Computed values

r2SCAN meta-GGA run on La2RuIrIn4 (Amm2) finished: states at the Fermi level per eV per atom of its element (La 5d) = 0.38, states at the Fermi level per eV per atom of its element (La 4f) = 0.055, states at the Fermi level per eV per atom of its element (Ru 4d) = 0.53, states at the Fermi level per eV per atom of its element (Ir 5d) = 0.25, states at the Fermi level per eV per atom of its element (In 5s) = 0.052, states at the Fermi level per eV per atom of its element (In 5p) = 0.23
r2SCAN meta-GGA run on Mg-Al-Sn compound Mg2AlSn (I4/mmm) finished: states at the Fermi level per eV per atom of its element (Al 3p) = 0.37, states at the Fermi level per eV per atom of its element (Sn 5s) = 0.077, states at the Fermi level per eV per atom of its element (Sn 5p) = 0.36
r2SCAN meta-GGA run on La-Pd-Au-In compound La2PdAu3In4 (P-4m2) finished: states at the Fermi level per eV per atom of its element (La 5d) = 1.03, states at the Fermi level per eV per atom of its element (La 4f) = 0.11, states at the Fermi level per eV per atom of its element (Pd 4d) = 0.30, states at the Fermi level per eV per atom of its element (Au 5d) = 0.11, states at the Fermi level per eV per atom of its element (In 5s) = 0.047, states at the Fermi level per eV per atom of its element (In 5p) = 0.55
r2SCAN meta-GGA run on AuAs3 (gold arsenide) (Pmm2) finished: states at the Fermi level per eV per atom of its element (Au 5d) = 0.14, states at the Fermi level per eV per atom of its element (As 4s) = 0.032, states at the Fermi level per eV per atom of its element (As 4p) = 0.30
r²SCAN+rVV10 run on Cs3Tl2NpSe6 (cesium thallium neptunium selenide) (C2/m) finished: states at the Fermi level per eV per atom of its element (Tl 6s) = 0.78, states at the Fermi level per eV per atom of its element (Tl 6p) = 0.019, states at the Fermi level per eV per atom of its element (Np 6d) = 0.65, states at the Fermi level per eV per atom of its element (Np 5f) = 0.51, states at the Fermi level per eV per atom of its element (Se 4p) = 0.35
r²SCAN+rVV10 run on Ca2Sn2As3 (calcium tin arsenide) (C2/m) finished: states at the Fermi level per eV per atom of its element (Ca 3d) = 0.078, states at the Fermi level per eV per atom of its element (Sn 5s) = 0.099, states at the Fermi level per eV per atom of its element (Sn 5p) = 0.20, states at the Fermi level per eV per atom of its element (As 4s) = 0.026, states at the Fermi level per eV per atom of its element (As 4p) = 0.16
r2SCAN meta-GGA run on HfZrGeC (P-6m2) finished: states at the Fermi level per eV per atom of its element (Hf 5d) = 0.41, states at the Fermi level per eV per atom of its element (Zr 4d) = 0.62, states at the Fermi level per eV per atom of its element (Ge 4s) = 0.012, states at the Fermi level per eV per atom of its element (Ge 4p) = 0.24, states at the Fermi level per eV per atom of its element (C 2p) = 0.047
r2SCAN meta-GGA run on Ti-Pd-Zn compound Ti3Pd12Zn (P4/mmm) finished: states at the Fermi level per eV per atom of its element (Ti 3d) = 0.43, states at the Fermi level per eV per atom of its element (Pd 4d) = 0.37, states at the Fermi level per eV per atom of its element (Zn 3d) = 0.015
r2SCAN meta-GGA run on Ti-Ta-Mn compound TiTa3Mn4 (P4/mmm) finished: states at the Fermi level per eV per atom of its element (Ti 3d) = 0.19, states at the Fermi level per eV per atom of its element (Ta 5d) = 0.16, states at the Fermi level per eV per atom of its element (Mn 3d) = 0.74
r²SCAN+U run on Ba3NiO5 (barium nickel oxide) (I4/mcm) finished: states at the Fermi level per eV per atom of its element (Ba 5d) = 0.046, states at the Fermi level per eV per atom of its element (Ni 3d) = 0.62, states at the Fermi level per eV per atom of its element (O 2p) = 0.39
r2SCAN meta-GGA run on Nb-W-Mo compound NbW4Mo3 (Pmmm) finished: states at the Fermi level per eV per atom of its element (Nb 4d) = 0.35, states at the Fermi level per eV per atom of its element (W 5d) = 0.32, states at the Fermi level per eV per atom of its element (Mo 4d) = 0.38
r2SCAN meta-GGA run on Y8CP3S4 (R-3m) finished: states at the Fermi level per eV per atom of its element (Y 4d) = 0.47, states at the Fermi level per eV per atom of its element (C 2p) = 0.082, states at the Fermi level per eV per atom of its element (P 3p) = 0.085, states at the Fermi level per eV per atom of its element (S 3p) = 0.068